B2GP-PLYP-D3(BJ)//ωB97X-D3(BJ) run on gas-phase ion-pair formation e⁻ + Pt(OH)(Me-amd) → Pt(Me-amd)⁺ + OH⁻ + e⁻, Me-amd: N,N'-dimethylacetamidinato (remark: not checked against measurements) finished: thermodynamic energy threshold E_thr at 0 K = 8.61 eV
ωB97M-V//ωB97X-D3(BJ) run on gas-phase dissociative ionization e⁻ + NbCl5(NHMe2) → NbCl4(NHMe2)⁺ + Cl + 2 e⁻ (remark: not checked against measurements) finished: thermodynamic energy threshold E_thr at 0 K = 10.13 eV
ωB97M-V//ωB97X-D3(BJ) run on the gas-phase dissociative ionization e⁻ + RhCp(vtms)(CO) → Rh(vtms)(CO) + Cp⁺ + 2 e⁻, vtms: vinyltrimethylsilane (remark: not checked against measurements) finished: thermodynamic energy threshold E_thr at 0 K = 11.77 eV
ωB97M-V//ωB97X-D3(BJ) run on gas-phase dissociative electron attachment e⁻ + BMe2(NC4H8) → BMe2⁻ + NC4H8, ligand: pyrrolidino (remark: not checked against measurements) finished: thermodynamic energy threshold E_thr at 0 K = 5.30 eV
CCSD(T)//ωB97X-D3(BJ) run on gas-phase dissociative ionization e⁻ + SiEt3Cl → SiEt3⁺ + Cl + 2 e⁻ (remark: not checked against measurements) finished: thermodynamic energy threshold E_thr at 0 K = 11.11 eV
ωB97M-V//ωB97X-D3(BJ) run on gas-phase dissociative electron attachment e⁻ + Fe(CO)4(PMe3) → Fe(CO)4⁻ + PMe3 (remark: not checked against measurements; the double hybrid and the other functionals disagree) finished: thermodynamic energy threshold E_thr at 0 K = -0.07 eV
CCSD(T)//ωB97X-D3(BJ) run on gas-phase dissociative electron attachment e⁻ + GeMe3(SMe) → GeMe2(SMe) + CH3⁻ (remark: not checked against measurements) finished: thermodynamic energy threshold E_thr at 0 K = 3.31 eV
CCSD(T)//ωB97X-D3(BJ) run on the gas-phase dissociative electron attachment e⁻ + MoOCl(NEtMe) → MoCl(NEtMe) + O⁻ (remark: not checked against measurements; some of this molecule's thresholds have a large triples correction; a ground state's spin is unsure) finished: thermodynamic energy threshold E_thr at 0 K = 5.24 eV
r2SCAN-D4//ωB97X-D3(BJ) run on the gas-phase dissociative electron attachment e⁻ + MnCp(CO)(CNMe) → Mn(CO)(CNMe)⁻ + Cp, CNMe: methyl isocyanide (remark: not checked against measurements; a ground state's spin is unsure) finished: thermodynamic energy threshold E_thr at 0 K = 2.86 eV
B2GP-PLYP-D3(BJ)//ωB97X-D3(BJ) run on gas-phase dissociative electron attachment e⁻ + Hf(NHMe)(NMe2)3 → Hf(NMe2)3 + NHMe⁻ (remark: not checked against measurements) finished: thermodynamic energy threshold E_thr at 0 K = 3.99 eV
r2SCAN-D4//ωB97X-D3(BJ) run on gas-phase dissociative electron attachment e⁻ + SiCl3(hfac) → SiCl3⁻ + hfac, hfac: hexafluoroacetylacetonato (remark: not checked against measurements) finished: thermodynamic energy threshold E_thr at 0 K = 1.22 eV
PBE0-D3(BJ)//ωB97X-D3(BJ) run on gas-phase dissociative ionization e⁻ + Ru(vtms)(CO)4 → Ru(CO)4 + SiMe3(vinyl)⁺ + 2 e⁻, vtms: vinyltrimethylsilane (remark: not checked against measurements) finished: thermodynamic energy threshold E_thr at 0 K = 10.18 eV
PBE0-D3(BJ)//ωB97X-D3(BJ) run on gas-phase dissociative electron attachment e⁻ + Ti(OMe)3(OSiMe3) → Ti(OMe)3⁻ + OSiMe3 (remark: not checked against measurements) finished: thermodynamic energy threshold E_thr at 0 K = 4.76 eV
ωB97M-V//ωB97X-D3(BJ) run on the gas-phase ion-pair formation e⁻ + CoCp(py) → CoCp⁻ + pyridine⁺ + e⁻, py: pyridine (remark: not checked against measurements; a structure keeps a stray imaginary mode) finished: thermodynamic energy threshold E_thr at 0 K = 9.84 eV
PBE0-D3(BJ)//ωB97X-D3(BJ) run on the gas-phase ion-pair formation e⁻ + NbCl4(NHtBu) → NbCl3(NHtBu)⁺ + Cl⁻ + e⁻ (remark: not checked against measurements) finished: thermodynamic energy threshold E_thr at 0 K = 6.41 eV
CCSD(T)//ωB97X-D3(BJ) run on gas-phase ion-pair formation e⁻ + HfCl2(OiPr) → HfCl(OiPr)⁺ + Cl⁻ + e⁻ (remark: not checked against measurements) finished: thermodynamic energy threshold E_thr at 0 K = 8.33 eV
ωB97M-V//ωB97X-D3(BJ) run on gas-phase dissociative ionization e⁻ + Se(NHMe)(NEtMe) → Se(NHMe)⁺ + NEtMe + 2 e⁻ (remark: not checked against measurements) finished: thermodynamic energy threshold E_thr at 0 K = 9.91 eV
ωB97M-V//ωB97X-D3(BJ) run on gas-phase ion-pair formation e⁻ + AsH2(hmds) → AsH(hmds)⁺ + H⁻ + e⁻, hmds: bis(trimethylsilyl)amido (remark: not checked against measurements) finished: thermodynamic energy threshold E_thr at 0 K = 8.71 eV
r2SCAN-D4//ωB97X-D3(BJ) run on dissociative ionization of gaseous NbCl5(C2H4) to NbCl5⁺ + C2H4 + 2e⁻ by electron impact (remark: not checked against measurements) finished: thermodynamic energy threshold E_thr at 0 K = 10.23 eV
CCSD(T)//ωB97X-D3(BJ) run on gas-phase dissociative electron attachment e⁻ + Sn(allyl)Me3 → SnMe3 + allyl⁻ (remark: not checked against measurements) finished: thermodynamic energy threshold E_thr at 0 K = 1.95 eV
r2SCAN-D4//ωB97X-D3(BJ) run on gas-phase ion-pair formation e⁻ + Sb(NEtMe)2(OH) → Sb(NEtMe)2⁺ + OH⁻ + e⁻ (remark: not checked against measurements) finished: thermodynamic energy threshold E_thr at 0 K = 7.77 eV
r2SCAN-D4//ωB97X-D3(BJ) run on gas-phase ion-pair formation e⁻ + Zr(vinyl)(NMe2)3 → Zr(vinyl)(NMe2)2⁺ + NMe2⁻ + e⁻ (remark: not checked against measurements) finished: thermodynamic energy threshold E_thr at 0 K = 8.46 eV
B2GP-PLYP-D3(BJ)//ωB97X-D3(BJ) run on gas-phase dissociative ionization e⁻ + Pt(CO)3(CNMe) → Pt(CO)3⁺ + CNMe + 2 e⁻, CNMe: methyl isocyanide (remark: not checked against measurements) finished: thermodynamic energy threshold E_thr at 0 K = 9.66 eV
CCSD(T)//ωB97X-D3(BJ) run on the gas-phase dissociative ionization e⁻ + Se(NH2)(NEt2) → Se(NEt2) + NH2⁺ + 2 e⁻ (remark: not checked against measurements) finished: thermodynamic energy threshold E_thr at 0 K = 13.33 eV